Calculated properties

With PBEsol, we obtain for a free-standing 2D crystal of lithium gallium ditelluride (with the lattice vectors of InGaTe₂) a height between the outermost atoms of 5.245 Å. Calculations on Ga5Al3P4As4 (Cm) with SevenNet-l3i5+D3(BJ) (machine-learned potential) yield a volume of 21.3 Å³ per atom. Calculations on La2YAlO6 (R-3) with revTPSS (remark: doubtful: it includes the strain energy of another functional's geometry) yield a formation energy of -3.38 eV per atom. Calculations on Ni₉SrAs₂P₃ (P6₃/mmc, #194) with PBE yield a lattice constant a of 6.661 Å and a lattice constant c of 10.80 Å. With PET-OMat-S (machine-learned potential), we obtain for Al₃GaIn₄N₈ (Cm, #8) a volume of 13.3 Å³ per atom. Calculations on La₂MgO₄ (I4/mmm, #139) ((001)-plane biaxial strain: -0.8%) with PET-OMat-S+D3(BJ) (machine-learned potential) yield a volume of 13.3 Å³ per atom. With PBE, we obtain for Ni₄Ti₂Hf₂Si₇ (I4/mmm, #139) a formation energy of -0.72 eV per atom. Calculations on MgMnTe2 (P-4m2) with HSE06 yield a largest spin moment on one atom of 4.471 μB. Calculations on ilmenite-type nickel titanium trioxide (-2.4% uniaxial deformation along [11̄00]) with rigid-ion Morse (force field) yield an energy relative to the unstrained cell of 5.260 meV/atom and a uniaxial stress, positive in tension of -6.843 GPa. With PBE+D3(BJ), we obtain for MoReS4 (Cm) (+1% biaxial strain in the (100) plane) a longest distance from Mo to its first shell of neighbours of 2.451 Å and a strain normal to the (100) plane of -0.771 %. With MACE-MPA-0 (machine-learned potential), we obtain for Cu2MnGaSe4 (I-4) (-1% uniaxial strain along [001]) a volume of 22.7 Å³ per atom. Calculations on MoNbSe₄ (Cm, #8) (+0.75% uniaxial deformation along [100]) with GFN1-xTB (tight binding) yield a volume of 18.4 Å³ per atom.